First-principles data

amorphous HfO2 with 6.7 OH per nm², tetraisopropoxohafnium adsorbed on a full inhibitor layer of (dimethylamino)trimethylsilane (bound by SiMe3(NMe2) + H* → SiC3H9* + C2H7N; 2.5 per nm²), 1.19 nm² cell; transition-state theory on ωB97M-V//r²SCAN+rVV10 (remark: not checked against measurements; crowded by its periodic images; one patch of a glass that a learned potential made; with estimated vibrations); Arrhenius activation energy of molecular desorption (250 °C) 1.13 eV; log10 of the rate constant of molecular desorption in s⁻¹ (150 °C) 6.4; log10 of the rate constant of molecular desorption in s⁻¹ (250 °C) 9.0; log10 of the rate constant of molecular desorption in s⁻¹ (350 °C) 10.7
amorphous SiO2 with 4.1 OH per nm², tricarbonyl(trimethylenemethane)ruthenium adsorbed on a full inhibitor layer of (dimethylamino)dimethyl(octyl)silane (bound by SiMe2(nOct)(NMe2) + H* → SiC10H23* + C2H7N; 2.8 per nm²), less one molecule per cell,, 1.45 nm² cell; transition-state theory on HSE06-D3(BJ)//r²SCAN+rVV10 (remark: not checked against measurements; one patch of a glass that a learned potential made; the reference layer relaxed to a lower form; the slab has a lower form; with estimated vibrations); Arrhenius activation energy of molecular desorption (250 °C) 0.55 eV; log10 of the rate constant of molecular desorption in s⁻¹ (150 °C) 11.0; log10 of the rate constant of molecular desorption in s⁻¹ (250 °C) 12.3; log10 of the rate constant of molecular desorption in s⁻¹ (350 °C) 13.1
pristine W(110), tricarbonyl(cycloheptatriene)molybdenum adsorbed on a full inhibitor layer of butanal (bound by butanal → C4H7O* + ½ H2; 4.0 per nm²), less one molecule per cell,, supercell area of 1.48 nm²; transition-state theory on rev-vdW-DF2//r²SCAN+rVV10 (remark: not checked against measurements; the adsorbed molecule has taken so much charge that it has all but reacted; the inhibitors move aside, over an unknown barrier; with estimated vibrations); Arrhenius activation energy of molecular desorption (250 °C) 2.79 eV; log10 of the rate constant of molecular desorption in s⁻¹ (150 °C) -11.6; log10 of the rate constant of molecular desorption in s⁻¹ (250 °C) -5.2; log10 of the rate constant of molecular desorption in s⁻¹ (350 °C) -0.9
pristine TiN(100), RuO4 adsorbed on a full inhibitor layer of 1-octanethiol (bound by OctSH → C8H17S* + ½ H2; 5.6 per nm²), less one molecule per cell,, supercell area of 1.78 nm²; transition-state theory on r²SCAN+rVV10 (remark: not checked against measurements; the reference layer relaxed to a lower form; with estimated vibrations); Arrhenius activation energy of molecular desorption (250 °C) 5.78 eV; log10 of the prefactor of molecular desorption in s⁻¹ (250 °C) 17.8; log10 of the rate constant of molecular desorption in s⁻¹ (150 °C) -51.1; log10 of the rate constant of molecular desorption in s⁻¹ (250 °C) -37.9; log10 of the rate constant of molecular desorption in s⁻¹ (350 °C) -29.0